monoclinic BaPdZnGa (Cm, no. 8)
functional: GGA-PBEsol
average volume per atom: 23.8 Å³ per atom

B4NP2As (Cm)
functional: HSE
formation energy from the elements: -0.25 eV atom⁻¹